Computed values

Within r2SCAN, tetragonal Ti2FeRh2CuAl2 in P-4m2, no. 115 is found to have a states at the Fermi level of 0.47 per eV per atom.
tetragonal intermetallic Mn3Pd4Sn in I4/mmm, no. 139 was studied in r2SCAN, where its states at the Fermi level equals 0.31 per eV per atom.
orthorhombic Ca3Ni6Sb5 (calcium nickel antimonide) in Pmmn, no. 59 was studied in r2SCAN, where its states at the Fermi level equals 0.59 per eV per atom.
tetragonal intermetallic Sc5Ni4Ir in P4/mmm, no. 123 was studied in r2SCAN, where its states at the Fermi level equals 0.57 per eV per atom.
Within r2SCAN, orthorhombic intermetallic AgZn6Ga5 in Pmmm, no. 47 is found to have a states at the Fermi level of 0.25 per eV per atom.
PtIrTe3 in R-3m was studied in r2SCAN+rVV10, where its states at the Fermi level equals 0.53 per eV per atom.
Within r2SCAN+rVV10, tetragonal intermetallic YAuBi2 in P4/nmm, no. 129 is found to have a states at the Fermi level of 0.33 per eV per atom.
hexagonal intermetallic NdAuSn in P6_3/mmc, no. 194 was studied in r2SCAN, where its states at the Fermi level equals 0.34 per eV per atom.
Within r2SCAN, monoclinic intermetallic MnPd8Au2 in C2/m, no. 12 is found to have a states at the Fermi level of 0.79 per eV per atom.
Within r2SCAN, monoclinic intermetallic YCo2Sn2 in P2_1/m, no. 11 is found to have a states at the Fermi level of 0.62 per eV per atom.
Within r2SCAN, HoB2 in P6/mmm is found to have a states at the Fermi level of 0.28 per eV per atom.
Within r2SCAN, Ba3Pt2Ag3 in Cmcm is found to have a states at the Fermi level of 0.27 per eV per atom.
Within r2SCAN, orthorhombic intermetallic Mn2Pd3Pt7 in Fmmm, no. 69 is found to have a states at the Fermi level of 1.06 per eV per atom.
Within r2SCAN, rhombohedral intermetallic MgPt4CuAl2 in R-3m, no. 166 is found to have a states at the Fermi level of 0.41 per eV per atom.
tetragonal Sr2ZrNbO6 (strontium zirconium niobium oxide) in P4/mmm, no. 123 was studied in r2SCAN, where its states at the Fermi level equals 0.13 per eV per atom.
cubic Nb6GaSb (niobium gallium antimonide) in Pm-3, no. 200 was studied in r2SCAN, where its states at the Fermi level equals 1.20 per eV per atom.
rhombohedral intermetallic La4Mg3In in R-3m, no. 166 was studied in r2SCAN, where its states at the Fermi level equals 1.14 per eV per atom.
orthorhombic intermetallic AgIn3Ga in Cmce, no. 64 was studied in r2SCAN, where its states at the Fermi level equals 0.38 per eV per atom.
tetragonal Y5Bi4Te (yttrium bismuth telluride) in I4/m, no. 87 was studied in r2SCAN+rVV10, where its states at the Fermi level equals 0.23 per eV per atom.
Within r2SCAN+rVV10, La4IrNSe2 in P2/m is found to have a states at the Fermi level of 0.53 per eV per atom.
rhombohedral intermetallic Pt3Ag2 in R-3m, no. 166 was studied in r2SCAN, where its states at the Fermi level equals 0.75 per eV per atom.
tetragonal intermetallic Pt12ZnGa3 in P4/mmm, no. 123 was studied in r2SCAN, where its states at the Fermi level equals 0.75 per eV per atom.
tetragonal intermetallic Zr2RhIn in P4/mmm, no. 123 was studied in r2SCAN, where its states at the Fermi level equals 0.73 per eV per atom.
rhombohedral intermetallic Ca4PtAgAu2 in R-3m, no. 166 was studied in r2SCAN, where its states at the Fermi level equals 0.69 per eV per atom.
Within r2SCAN, orthorhombic intermetallic CaPtIn3 in Pnma, no. 62 is found to have a states at the Fermi level of 0.26 per eV per atom.
monoclinic La3YS4 (lanthanum yttrium sulfide) in C2/m, no. 12 was studied in r2SCAN, where its states at the Fermi level equals 0.53 per eV per atom.
tetragonal intermetallic MgPd15In4 in P4/mmm, no. 123 was studied in r2SCAN, where its states at the Fermi level equals 0.77 per eV per atom.
orthorhombic intermetallic Cu2Ag2Au3 in Cmmm, no. 65 was studied in r2SCAN, where its states at the Fermi level equals 0.27 per eV per atom.
La2FeSi in R3m was studied in r2SCAN+rVV10, where its states at the Fermi level equals 0.70 per eV per atom.
cubic Ca6Zn16N (calcium zinc nitride) in Im-3m, no. 229 was studied in r2SCAN, where its states at the Fermi level equals 0.58 per eV per atom.
tetragonal intermetallic NiPd2Cu in P4/mmm, no. 123 was studied in r2SCAN, where its states at the Fermi level equals 0.79 per eV per atom.
Within r2SCAN, HfZr5P6 in C2/m is found to have a states at the Fermi level of 0.44 per eV per atom.